DFT results

rhombohedral Ir3Co (space group R-3m) by MGGAC -> net magnetic moment μ 0.49 Bohr magnetons per atom
trigonal CsMnBiCl6 (space group P312), (11-20)-oriented surface, 10.2-Å-thick slab by AM05 -> net magnetic moment μ 0.56 Bohr magnetons per atom